* cleavage of the Si–C bond in Si(OH)$_3$-C(SiH$_3$)$_3$ (model cluster for SiC or SiCO) by aqueous HF$_2$⁻, 3 further explicit waters, etchant at 1 mol/L, associative path: ωB97M-V/C-PCM//B3LYP-D4 (remark: this method missed its lab check) Gibbs free energy barrier at 25 °C (largest rise from the reactants or any preceding minimum) 83.6 kJ/mol, log10 of the per-bond transition state theory rate in s⁻¹ at 25 °C in 1 M etchant -1.8
* the aqueous cleavage of the Ge-O bond of GeH(GeH3)2-OH (a cluster model of germanium) by F⁻, 3 further explicit waters, etchant at 1 mol/L, associative path: PBE0-D3(BJ)/SMD//B3LYP-D4 (remark: this method missed its lab check) ΔG(separated reactants → reactant complex) at 25 °C 23.2 kJ/mol, Gibbs energy change from the separated reactants to the first intermediate (adduct) at 25 °C 51.8 kJ/mol, ΔG(IM2) relative to isolated reactants (adduct, T = 25 °C) 77.4 kJ/mol, relative Gibbs energy of the post-reaction complex (25 °C, separated reactants as zero) 52.0 kJ/mol
* pristine ruthenium (0001) substrate, C atom (bonded to 2 F and C, and to Ru of the surface; C-F 1.35 to 1.36 Å, C-C 1.44 Å, C-surface Ru 2.07 Å) of intact adsorbed hexafluorobutadiene, coverage 0.99 per nm²: r²SCAN ΔSCF on r²SCAN+rVV10 geometries (remark: its lab check passed, but had no case like this) C 1s core-level binding energy relative to E$_F$ (calibrated against one experimental peak) 287.82 eV
* gas-phase silylation MoO2(acac)2 + SiH4 → MoO2(SiH3)(acac) + Hacac, Hacac: acetylacetone (enol), acac: acetylacetonate: transition-state theory with Eckart tunneling on ωB97M-V//ωB97X-D3(BJ) (ωB97X-V for some structures) (remark: not checked against measurements) log10 of the reaction efficiency k/k$_{coll}$ at 100 °C in the high-pressure limit -32.1, log10 of the reaction efficiency k/k$_{coll}$ at 200 °C in the high-pressure limit -26.3, log10 of the reaction efficiency k/k$_{coll}$ at 300 °C in the high-pressure limit -22.4, log10 of the reaction efficiency k/k$_{coll}$ at 400 °C in the high-pressure limit -19.7
* bare TiN(100), reaction Hf(OiPr)4 → Hf(OiPr)3* + OiPr* (Hf(OiPr)4 = tetraisopropoxohafnium), 1.78 nm² cell, gas at 10 Pa: transition-state theory on r²SCAN+rVV10 (remark: this method missed its lab check on sticking probabilities; with estimated vibrations) log10(A / s⁻¹) for the reaction from the adsorbed state at 250 °C 12.3, log10 of the surface reaction rate constant relative to the adsorbed state, k in s⁻¹, T = 250 °C -6.1
* the product complex of the gas-phase ligand exchange MoO2I2 + AlH3 → MoH(O)2I + AlH2I, singlet: PW6B95-D3(BJ)//ωB97X-D3(BJ) (remark: not checked against measurements) enthalpy minus the summed enthalpies of the isolated reactants, all at 298 K -158.2 kJ/mol
* tetragonal (P42/nmc) HfO$_2$ with Ce on 12.5% of the cation sites, the dopants occupying adjacent cation planes in turn, normal to the c axis of the polar phase, stress-free, Hf28Ce4O64 cell: r²SCAN+rVV10 (remark: the tetragonal cell is distorted, and is tetragonal only on average) smallest pseudocubic lattice constant 5.123 Å, middle pseudocubic lattice parameter 5.136 Å, longest pseudocubic axis 5.160 Å
* amorphous indium gallium zinc oxide with an atomic ratio of In:Ga:Zn = 1:3:2, hydroxyl's O at an O vacancy holding two H (charge +2): r²SCAN ΔSCF (remark: a learned potential made the glass; some sites include a lasting rearrangement of the glass) intersite spread in the chemical shift of the O 1s photoelectron binding energy (1σ, 6 sites) 0.54 eV
* bare α-Al2O3(0001), ordered monolayer of the thiol C11H24OS (R-SH → RS* + H*, R = 11-hydroxyundecyl, H* on a surface anion): BEEF-vdW on rev-vdW-DF2 geometries (remark: not checked against measurements; a small difference, which magnifies errors) ΔE per added molecule (2.56 → 3.41 molecules/nm², ΔE < 0 favorable) -2.9 eV, ΔE per added molecule (3.41 → 5.11 molecules/nm², ΔE < 0 favorable) -1.7 eV
* Mo-for-Zr substitution in amorphous Zr$_{41}$Si$_{11}$N$_{48}$, mean over sites: r2SCAN (remark: not checked against measurements; a learned potential made the glass; sites were chosen for an easy hop of the host's atom) attractive interaction energy with a neighbouring Zr vacancy (negative if repulsive) -0.07 eV, ΔE‡ for the hop into a neighboring Zr vacancy 1.76 eV, activation energy of the vacancy hop relative to that of Zr itself (difference in barriers minus vacancy binding) -0.37 eV
* InP, $\mathrm{H_{P}}$ defect, neutral, H relaxed off the site, like an interstitial beside a vacancy: r2SCAN H off-site displacement Δr 1.36 Å
* WCl3 (space group R-3): r²SCAN+rVV10//rev-vdW-DF2 (remark: not checked against measurements; has imaginary modes; open d shells are described poorly without a U) enthalpy of formation at 298 K from solid W and Cl$_2$ gas at 1 bar (harmonic approximation) -1.029 eV per atom
* aqueous cleavage of the Si-O bond of Si(OSiH3)2(CH3)-OSiH3 (a cluster model of a low-k organosilicate) by H2O2 (keeping its O-O bond), 3 further explicit waters, etchant at 1 mol/L, associative path: r²SCAN-D4/SMD//B3LYP-D4 (remark: this method missed its lab check; the change with temperature is unreliable) log10 of the per-bond transition state theory rate in s⁻¹ at 80 °C in 1 M etchant -3.3
* amorphous SiO$_2$ film surface with an areal OH density of 4.1/nm², reaction O-[C4H12NSi]* + Hf(NO3)4 → O-Hf(NO3)3* + [C4H12NSi]NO3 at a full inhibitor layer of bis(dimethylamino)dimethylsilane (bound by SiMe2(NMe2)2 + H* → SiC4H12N* + C2H7N; 2.1 per nm²), 1.45 nm² cell: r²SCAN+rVV10 (remark: one patch of a glass that a learned potential made; the slab has a lower form) atoms-in-molecules (AIM) charge of the reacting Si atom at the transition state 3.03 e, atoms-in-molecules (AIM) charge of the reacting Hf atom at the transition state 2.70 e
* a-InGaZnO$_4$, Zn atom (bonded to 4 O; 3.45 Å from the defect) at an O vacancy (charge +2; the missing O was bonded to 1 In, 1 Ga and 1 Zn; nearest metals Ga at 2.1 Å, Zn at 2.1 Å, In at 2.5 Å, Ga at 3.0 Å and Zn at 3.4 Å): HSE06 on r²SCAN geometries (remark: such values missed their lab check; a learned potential made the glass) ⁶⁷Zn NMR quadrupolar coupling parameter C_Q -20.0 MHz
* gas-phase abstraction from SiHCl$_3$ by CF$_3$ to form SiCl$_3$ and CHF$_3$: transition-state theory with Eckart tunneling on PBE0-D3(BJ)//ωB97X-D3(BJ) log10(k$_∞$/cm³ molecule⁻¹ s⁻¹) at 100 °C -14.5, log10(k$_∞$/cm³ molecule⁻¹ s⁻¹) at 200 °C -14.3, log10(k$_∞$/cm³ molecule⁻¹ s⁻¹) at 300 °C -14.2, log10(k$_∞$/cm³ molecule⁻¹ s⁻¹) at 400 °C -14.0
* Mo((CH$_3$)$_3$CN)* → Mo* + (CH$_3$)$_3$CN* on Mo(110): harmonic transition-state theory on rev-vdW-DF2 (remark: this method missed its lab check on barriers; the saddle has no imaginary mode on a rigid slab; the barrier may be far too high, as the path may not begin at the reactant's lowest pose) log10 of the backward rate constant in site⁻¹ s⁻¹ at 300 °C and unit coverages 6.1
* IrF3 adsorbed on Ir(211): rev-vdW-DF2 (remark: some starts fell apart, so it may be short-lived) adsorption zero-point energy difference, adsorbed minus free state 0.03 eV, Bader charge on the adsorbate (net) -0.73 e, ΔΦ (after minus before adsorption) at one adsorbate per 1.09 nm² 0.63 eV, highest unscaled harmonic adsorbate frequency ω$_{max}$ 587 cm⁻¹
* bare RuAl (110) substrate, C atom (bonded to 2 H and C, and to 2 Ru of the surface) of intact adsorbed C2H4, coverage 1.00 per nm²: RPBE ΔSCF on r²SCAN+rVV10 geometries (remark: its lab check passed, but had no case like this) C 1s core-level binding energy relative to E$_F$ (calibrated against one experimental peak) 284.49 eV
* a-In-Zn-O (cation ratio In:Zn = 1:3), In atom (bonded to 6 O; 2.56 Å from the defect) at an O vacancy holding two H (charge +2; as one H on metal and a hydroxyl; the missing O was bonded to 1 In and 3 Zn; nearest metals Zn at 2.0 Å, Zn at 2.3 Å, Zn at 2.4 Å, In at 2.4 Å and Zn at 3.2 Å): r2SCAN (remark: such values missed their lab check, which had only other elements; a learned potential made the glass) ¹¹⁵In C_Q -231 MHz, electric-field-gradient (EFG) asymmetry η 0.78
* gas-phase dissociative electron attachment e⁻ + SbEtCl2 → SbEtCl + Cl⁻: r²SCAN-D4//ωB97X-D3(BJ) (remark: not checked against measurements) minimum energy thermochemically required for the reaction at 0 K -0.09 eV
* Si, $\mathrm{Ge_{Si}}$ defect, in its lowest form at each charge: HSE06 relaxation volume in charge state 0 2.4 Å³, dE_f/dε for biaxial strain in the (001) plane, tension positive, q = 0 -18 meV/%, dE_f/dε (uniaxial stress ∥ [110], tensile ε > 0, q = 0) -9 meV/%
* gaseous MoCl3, name: molybdenum trichloride: ωB97M-V//ωB97X-D3(BJ) lowest-energy spin multiplicity 4
* aqueous cleavage of the Si-O bond of Si(CH(CH3)2)(OH)2-OSiH3 (a cluster model of a low-k film or a silane's monolayer) by water (helped by H3PO4), 3 further explicit waters, etchant at 1 mol/L, associative path: r²SCAN-D4/SMD//B3LYP-D4 (remark: this method missed its lab check) Gibbs free energy barrier at 25 °C (largest rise from the reactants or any preceding minimum) 92.4 kJ/mol, log10 of the per-bond transition state theory rate in s⁻¹ at 25 °C in 1 M etchant -3.4
* 4H-SiC (space group P63mc), B on Si's site next to interstitial O, 4H polytype, charge 0, spin 1/2, on the hexagonal site of Si, about C1 symmetry, nucleus: B with 1 O at 1.38 Å and 2 C at 1.59 Å, part of the defect, 2.59 Å from the atom with the most spin: HSE06 (remark: in a test radical the isotropic part was over 25% off the all-electron value) A(¹¹B) principal value (smallest in magnitude) 2.40 MHz, intermediate-magnitude principal value of the ¹¹B hyperfine tensor -3.96 MHz, largest-magnitude principal value of the ¹¹B hyperfine tensor -4.57 MHz, core-polarization correction to the ¹¹B Fermi-contact hyperfine coupling -0.03 MHz
* Si2ON2 (space group Cmc21), Pd on Si's site: r2SCAN d$_{min}$(Pd–O), q = +2 1.86 Å, magnitude of the Pd displacement from its lattice site for defect charge +2 0.20 Å, d$_{min}$(Pd–O), q = +1 1.90 Å, magnitude of the Pd displacement from its lattice site for defect charge +1 0.28 Å, d$_{min}$(Pd–N), q = -1 1.97 Å, magnitude of the Pd displacement from its lattice site for defect charge -1 0.45 Å
* Os (space group P63/mmc), free-standing 0.55 nm diameter [10-10] nanowire, 8 atoms per repeat: PBEsol + non-self-consistent spin-orbit coupling on rescaled r²SCAN geometries (remark: functionals differ widely on its moments; its moments gain little, and may vanish with more k-points) DOS at E$_F$ 1.08 states/(eV atom)
* GaAs(110), with one OH on each top Ga and one H on each top As, etch step *Ga + *AsH2 + HF(g) → *Ga-F + AsH3(g) (HF turning AsH2 into AsH3; once the site has reacted with 1 HF), 1.35 nm² cell: r²SCAN+rVV10 (remark: the saddle covers only a later part of the step; the surface is metastable, as it has a lower form) atomic charge of the reacting As atom at the transition state from Bader analysis 0.41 e, atomic charge of the reacting F atom at the transition state from Bader analysis -0.74 e, atomic charge of the reacting H atom at the transition state from Bader analysis 0.39 e
* a-Ga-Zn-O (cation ratio Ga:Zn = 2:1), Zn atom (neighbours O at 1.88, 1.92, 2.00 and 2.12 Å; nearest metal Ga at 2.81 Å; 7.08 Å from the defect) at an O vacancy holding one H (charge 0; as H on metal; the missing O was bonded to 2 Ga and 1 Zn; nearest metals Zn at 1.8 Å, Ga at 1.8 Å, Ga at 2.4 Å, Ga at 3.0 Å and Ga at 3.3 Å): HSE06 on r²SCAN geometries (remark: not checked against measurements; a learned potential made the glass; the isotropic part lacks core polarization; this form is never the stable one in HSE06) A$_{iso}$(⁶⁷Zn) 16.2 MHz, ⁶⁷Zn hyperfine coupling A$_{xx}$ (smallest-magnitude principal value) 15.5 MHz, intermediate-magnitude principal value of the ⁶⁷Zn hyperfine tensor 15.6 MHz, ⁶⁷Zn hyperfine principal value (largest in magnitude) 17.4 MHz
* wurtzite GaN containing 8.33 at.% scandium relative to total cations, (0001) film at +3% biaxial strain, one quasi-random Ga44Sc4N48 cell: LDA (remark: not checked against measurements) κ$_⊥$ (static, perpendicular to c, fixed strain) 10.99, low-frequency dielectric constant for E ∥ c, clamped cell 12.14
* the gas-phase reaction Ir(hfac)(CO)2 + NH3 → Ir(NH2)(CO)2 + Hhfac, hfac: hexafluoroacetylacetonato: CCSD(T)//PBE0-D3(BJ) (remark: not checked against measurements) ΔH(298 K) of reaction 140.7 kJ/mol
* aqueous [As(C6H4O2)(OH)4]⁻, octahedral, singlet, ligand bound by 2 phenolic O; ligand, in any protonation state: catecholate: ωB97M-V/SMD//B3LYP-D4 with no outer waters As charge in Knizia's intrinsic atomic orbital scheme 2.07 e, intrinsic atomic orbital charge on the catecholate ligand -1.12 e, average net charge per OH⁻ ligand from IAO population analysis -0.49 e, charge of the most positive hydrogen atom in the intrinsic atomic orbital basis 0.402 e